Calculated properties

r²SCAN ΔSCF on r²SCAN+rVV10 geometries predicts that a surface Hf atom (bonded to 6 O, and to F of the adsorbate; 1.9 Å below the adsorbate-free surface's top heavy atom) beside intact adsorbed SF6 on hydroxylated m-HfO2(-111) with terminal and bridging OH coverages of 2.3 and 2.3 nm⁻² (at a coverage of 0.76/nm²) (remark: its lab check passed, but had no case like this; less sure for a transition metal in a compound) has a Hf 4f7/2 CLS relative to the substrate component of -0.09 eV, a Hf 4f7/2 BE shift from the substrate line (initial-state part only) of -0.19 eV and a final-state component of the Hf 4f7/2 CLS (referenced to the substrate line) of 0.10 eV.